{"compound": "AgBiO2", "space_group": "Aem2", "method": "optB86b-vdW", "volume per atom [Å3/atom]": 16.6}
{"compound": "lanthanum yttrium aluminum oxide LaYAl2O6", "space_group": "Pmc21", "method": "DFT-HSE06", "volume per atom [Å3/atom]": 10.5}
{"compound": "scandium rhodium nitride Sc2RhN", "space_group": "I4mm", "method": "DFT-r2SCAN", "net magnetization [Bohr magnetons per atom]": 0.00}
{"compound": "samarium nickel antimonide Sm3Ni6Sb5", "space_group": "Pmmn", "method": "r²SCAN+rVV10", "ΔH_f [eV/atom]": -0.71}
{"compound": "(As2)(S6)2(As4O6)2", "space_group": "R-3m", "method": "G0W0 from r²SCAN, before the exciton", "calculated fundamental gap from G0W0 without electron–hole interaction [eV]": 4.03}
{"compound": "Ba4Bi2ScTaO12", "space_group": "P2/m", "method": "DFT-r2SCAN", "D_calc [g/cm^3]": 7.52, "formation energy with respect to competing phases [meV/atom]": 37, "cohesive energy (E_coh) [eV/atom]": 5.65}
{"compound": "YTcRu", "space_group": "Amm2", "method": "DFT-r2SCAN", "volume per atom [Å3/atom]": 18.0}
{"compound": "ThSi3O8", "space_group": "C2/m", "method": "DFT-r2SCAN", "D_calc [g/cm^3]": 5.44, "formation energy with respect to competing phases [meV/atom]": 146, "cohesive energy (E_coh) [eV/atom]": 6.73}
{"compound": "Na2PdS2", "space_group": "Cmc21", "method": "DFT-PBEsol", "net magnetization [Bohr magnetons per atom]": 0.00}
{"compound": "yttrium nitride Y2N", "space_group": "R-3m", "method": "DFT-r2SCAN", "minimum over directions of the phonon-limited resistivity ρ at 300 K (r2SCAN, with SOC correction if any) [μΩ·cm]": 34.97}
{"compound": "Ca5 Na2 S8 Si4", "space_group": "P-3m1", "method": "r²SCAN+rVV10", "volume per atom [Å3/atom]": 22.5}
{"compound": "ordered Rb0.5Na0.5MoO2", "space_group": "P2/m", "method": "r²SCAN+U", "ΔH_f [eV/atom]": -1.84}
{"compound": "titanium nitride TiN", "space_group": "P63/mmc", "method": "isotropic Eliashberg theory in r²SCAN", "superconducting critical temperature T_c from the isotropic Eliashberg equations [K]": 1.9, "observed": "TiN (Fm-3m): superconducting temperature 4.86 K"}
{"compound": "columbite-type ZnV2O6", "method": "r²SCAN with the gap of HSE06, with independent particles", "optical constant k of the film at 193 nm": 1.40, "film n at 193 nm": 1.97}
{"compound": "Mn3Ni2Rh intermetallic", "space_group": "P-3m1", "system": "(10-13)-oriented surface", "method": "DFT-r2SCAN", "surface energy per unit area [J/m²]": 2.28}
{"compound": "trigonal BaSi2", "method": "DFT-r2SCAN", "ΔH_f [eV/atom]": -0.42, "observed": "BaSi2 (Pnma): formation enthalpy -36.6 kcal/mol (298 K)"}
{"compound": "Cd1 Na2 O4 Si1", "space_group": "Pc", "method": "DFT-r2SCAN", "bulk modulus K [GPa]": 75}
{"compound": "lanthanum aluminum nitride LaAlN2", "space_group": "P212121", "method": "DFT-r2SCAN", "net magnetization [Bohr magnetons per atom]": 0.00}
{"compound": "Sc3ZrN4", "space_group": "Cmmm", "method": "DFT-r2SCAN", "volume per atom [Å3/atom]": 11.5}
{"compound": "Sb2As2Te5S", "space_group": "R3m", "system": "(10-17) surface", "method": "r²SCAN+rVV10", "remark": "perhaps lowered by a distortion", "surface energy per unit area [J/m²]": 0.35}
{"compound": "Mn3Ni2Cu intermetallic", "space_group": "P-3m1", "method": "DFT-r2SCAN", "formation energy with respect to competing phases [meV/atom]": 41, "Fermi-level density of states [per eV per atom]": 0.48}
{"compound": "nickel iron oxide Ni2FeO4", "space_group": "Fd-3m", "system": "(1 0 0)-oriented surface", "method": "DFT-r2SCAN", "WF [eV]": 5.63}
{"compound": "magnesium aluminum zirconium nitride MgAl3ZrN5", "space_group": "R3m", "method": "DFT-r2SCAN", "shear modulus [GPa]": 116, "E-modulus [GPa]": 290}
{"compound": "CaAl2CO2", "space_group": "P-3m1", "method": "DFT-r2SCAN", "net magnetization [Bohr magnetons per atom]": 0.00}